1. gas-phase reaction SnCl2(OH2) → SnCl2 + H2O: PBE0-D3(BJ) Sn-O distance to the leaving ligand in the reactant 2.382 Å, total Wiberg-Mayer bond order to the leaving ligand 0.30, relaxed force constant of the bond that breaks 50 N/m, Bader charge on the leaving ligand in the reactant 0.04 e, electronic dissociation energy to unrelaxed fragments 75 kJ/mol